[PET-OMAD-S (machine-learned potential)] In3B2P2Sb3 in R3m, #160: shear modulus (Hill average) = 14.77 GPa, Young's modulus (Hill average) = 40.64 GPa, elastic constant C11 = 58.51 GPa, elastic constant C12 = 39.18 GPa, elastic constant C13 = 60.56 GPa, elastic constant C33 = 127.5 GPa
[B1WC] Ca2AuP in Fm-3m, #225, on the lattice of Ba2AuP: theoretical smallest direct gap = 0.567 eV
[SCAN] MgBeZnSe3 in P3m1, #156: formation energy = -1.0 eV/atom
[HSE06] LuCuCd in P63/mmc, #194: volume = 21 Å³/atom
[r2SCAN] Rb4Pd2Se3S in Cm, #8 (remark: doubtful): hole mass (harmonic mean over directions) = 1.227 m_e
[r2SCAN] Rb3K3TeS2Se3 in R3, #146, +1.5% uniaxial strain along [1-100], other dimensions held: energy relative to the unstrained cell = 0.741 meV/atom, uniaxial stress, positive in tension = 0.430 GPa
[HSE06] TiW5 in P-3m1, #164: density of states within about 0.2 eV of the Fermi level = 0.459 states/eV per atom
[HSE06] Cd3Zn3SeTe5 in P3m1, #156, at 0.5 GPa: lattice constant a = 4.412 Å, lattice constant c = 21.91 Å, density = 5.622 g/cm³, mean distance to the nearest neighbour = 2.677 Å, shortest distance from Se to its first shell of neighbours = 2.470 Å, longest distance from Se to its first shell of neighbours = 2.630 Å
[r2SCAN] PtAgCuAl3 in Pmm2, #25: phonon-limited resistivity at 300 K = 10 μΩ cm
[SCAN] B2 VRu: density of states within about 0.2 eV of the Fermi level = 1.480 states/eV per atom, mean Fermi velocity = 3.304 10⁵ m/s
[HSE06] ScAuCo4 in F-43m, #216: formation energy = -0.3 eV/atom
[DD-r²SCANH] Ca2BaTe3 in P-3m1, #164: theoretical band gap = 2.6 eV
[vdW-DF-C09] YScO4 in Cm, #8: theoretical smallest direct gap = 3.429 eV
[LC-ωPBE] BaS2 (barium disulfide) in Immm, #71: theoretical smallest direct gap = 7.861 eV
[HSE06] rock-salt indium nitride in Fm-3m, #225, +3% uniaxial strain along [110], other dimensions held: theoretical band gap = 0.7 eV; vs lab value: InN (phase not stated): band gap = 0.7 eV (298 K, low doping, approximate)
[r2SCAN] Cs2Be2PAs in P-6m2, #187: density = 4.237 g/cm³, mean distance to the nearest neighbour = 2.712 Å, lattice constant a = 3.854 Å, lattice constant c = 11.88 Å, mean distance from the Cs site to its 12 nearest neighbours = 3.710 Å
[MACE-MPA-0 (machine-learned potential)] VRuIrGa in F-43m, #216 (remark: without LO-TO splitting): highest zone-center phonon frequency = 224 cm-1
[r2SCAN] Y2SSe2 in Immm, #71, -3% biaxial strain in the (100) plane: lattice constant a = 4.034 Å, lattice constant b = 5.501 Å, lattice constant c = 11.97 Å, density = 4.598 g/cm³, mean distance to the nearest neighbour = 2.756 Å, shortest distance from Y to its first shell of neighbours = 2.752 Å
[HSE06] ε-Hf3N2: volume = 14 Å³/atom
[r2SCAN] Hf8Rh2AgAu in I4/mmm: density = 13.74 g/cm³, mean distance to the nearest neighbour = 2.901 Å, lattice constant a = 4.574 Å, lattice constant c = 22.40 Å, mean distance from Au to its 12 nearest neighbours = 3.067 Å, mean distance from Ag to its 12 nearest neighbours = 3.067 Å
[HSE06] In4GaAs4Sb in I-4m2, #119: volume = 29 Å³/atom
[HSE06] Ga2AlBSb4 in P3m1, #156, -1% biaxial strain in the (0001) plane: density of states within about 0.2 eV of the Fermi level = 0.019 states/eV per atom, energy relative to the unstrained cell = 2.289 meV/atom, mean in-plane stress, positive in tension = -1.421 GPa
[HSE06] Ti6NiAs2 in P-62m, #189: volume = 15 Å³/atom
[r2SCAN] beta-zirconium monosilicide in Cmcm, #63 (remark: without LO-TO splitting): highest zone-center phonon frequency = 399 cm-1